{"compound": "4H-silicon carbide", "space_group": "P6_3mc, hexagonal", "system": "Cu_{Si}, 4H polytype, charge +1, spin 1, on the hexagonal site of Si, about C1 symmetry, nucleus: C with 3 Si at 1.87 to 1.90 Å and 1 Cu at 2.00 Å, 3.3 Å from the atom with the most spin", "method": "DD-PBE0 on HSE06 geometries", "isotropic HFCC for ¹³C [MHz]": 13.8, "¹³C anisotropic hyperfine parameter b (A∥ = a + 2b) [MHz]": 10.7, "Voronoi spin population of the atom [electrons]": 0.231}